With RPBE, we obtain for ordered Sn₀.₅Ge₂.₅N₄ [Pm, No. 6] (remark: doubtful: it includes the strain energy of another functional's geometry) a formation energy of 0.27 eV/atom.
With DFT-PBEsol, we obtain for AgAl₄ intermetallic [R3̄m, No. 166] a volume of 16.2 Å³/atom.
Calculations on PrHg2Cd [Fm-3m] with LDA (VWN) (remark: not the ground state) yield a density of states within about 0.4 eV of the Fermi level of 2.282 states/eV per atom, a spin polarisation near the Fermi level of 80.75 % and a largest spin moment on one atom of 2.129 μB.
Calculations on MgGeO2 [P21/m] with SevenNet-l3i5 (machine-learned potential) (remark: doubtful: it relaxed to a cell whose proportions differ from the given one's by over 8%) yield a volume of 14.3 Å³/atom.
With DFT-r2SCAN, we obtain for Mg3Cd3SeTe5 [Cm] (remark: doubtful: it includes the strain energy of another functional's geometry) an energy of mixing from Cd6SeTe5 and Mg6SeTe5 in the Cm structure of 2.726 meV/atom.
With DFT-PBE, we obtain for the (112̄0) surface of AuInSn intermetallic [P3m1, No. 156] (9.4 Å thick layer) a work function of 4.22 eV.
With WC, we obtain for a two-dimensional structure of ordered InSe₀.₅S₀.₅ (remark: doubtful) an electron affinity of 4.57 eV.
Calculations on Mo2CrN3 [P-6m2] with MACE-MPA-0 (machine-learned potential) yield a bulk modulus of 392 GPa.
Calculations on a film, in (010) orientation, of PbGeO₄ (film thickness ca. 10 Å, Miller indices {110} in the underlying tetragonal lattice, S substitution at the outermost O positions) with DFT-PBE yield a work function of 6.18 eV.
With DFT-PBEsol, we obtain for a neutral hafnium monovacancy in ordered Hf₀.₅Zr₀.₅Se₂ [I4̄m2, No. 119] (30 atoms per supercell) a mean outward shift of the defect site's first shell of neighbours of 0.006 Å and a largest shift of a host atom of 0.189 Å.
With r²SCAN+rVV10, we obtain for ordered Sb₂Se₁.₅Te₁.₅ (110) [P1̄, No. 2] (14.0 Å thick layer) an ionization potential of 4.99 eV.
Calculations on the (110) surface of TaTiC₂ (tantalum titanium carbide) [P4/mmm, No. 123] (4.4 Å thick layer) with MACE-MPA-0 (machine-learned potential) yield a surface energy of 2.15 J/m2.
With SCAN, we obtain for neutral lithium in an interstitial position in Sr₂MgH₆ (strontium magnesium hydride) [P3̄m1, No. 164] (pure-element reservoirs, 27-atom supercell) (remark: doubtful: it includes the strain energy of another functional's geometry) a formation energy of 1.21 eV.
Calculations on CaAl2Si2 [P-3m1] with DFT-PBEsol yield a density of states within about 0.4 eV of the Fermi level of 0.155 states/eV per atom.
Calculations on MnFe2Co2 [Imm2] with DFT-PBEsol (remark: doubtful) yield a density of states within about 0.2 eV of the Fermi level of 1.617 states/eV per atom, a spin polarisation near the Fermi level of 3.86 % and a largest spin moment on one atom of 1.784 μB.
With DFT-r2SCAN, we obtain for a substitutional iron impurity at the chromium site in CrF₃ (chromium fluoride) [R3̄c, No. 167] (substituted fraction x = 1/8) a net spin moment of the cell of 26 μB and a largest spin moment on one atom of 4.288 μB.
With DFT-PBE, we obtain for a substitutional aluminum impurity at the germanium site (site 3 of 3) in ordered Ge₁.₅Si₁.₅N₄ [Cc, No. 9] (substituted fraction x = 1/6) (remark: doubtful) a net spin moment of the cell of 0.497 μB and a largest spin moment on one atom of 0.073 μB.
Calculations on LaYNb₂O₈ (lanthanum yttrium niobium oxide) [C2, No. 5] with DFT-PBEsol yield a hole mass (harmonic mean over directions) of 1.788 m_e, a shear modulus (Hill average) of 59.85 GPa, a Young's modulus (Hill average) of 157.3 GPa, a highest zone-centre vibration of the computed cell of 791.8 cm⁻¹, an energy of mixing from LaNbO4 and YNbO4 in the C2/c structure of 11.54 meV/atom and a Poisson's ratio (Hill average) of 0.314.
Calculations on a film, in (001) orientation, of TaAl₁₂ intermetallic (ca. 8 Å thick) with DFT-PBE yield a lattice constant a of 7.669 Å, a lattice constant b of 7.669 Å, a mean distance to the nearest neighbour of 2.722 Å and a height between the outermost atoms of 6.439 Å.
Calculations on the (101̄0) surface of CoPd intermetallic [R3̄m, No. 166] (6.1 Å thick layer) with DFT-PBEsol yield a work function of 4.95 eV.
With DFT-PBE, we obtain for neutral boron in an interstitial position in fcc Au (27 atoms per supercell) (remark: doubtful) a density of states within about 0.4 eV of the Fermi level of 0.282 states/eV per atom.
With DFT-PBE, we obtain for the (010) surface of MgCdZn2O4 [Amm2] (12.0 Å film) a work function of 5.42 eV.
With DFT-PBEsol, we obtain for Y4As2S3 [P-6m2] a lattice constant a of 8.178 Å, a lattice constant c of 3.823 Å, a density of 4.512 g/cm³, a mean distance to the nearest neighbour of 2.717 Å and a mean distance from As to its 6 nearest neighbours of 3.038 Å.
Calculations on ThCr2Si2-type BaRu₂As₂ (101) (11.8 Å thick layer) with PET-MAD-S 1.6 (machine-learned potential) yield a surface energy of 1.36 J/m2.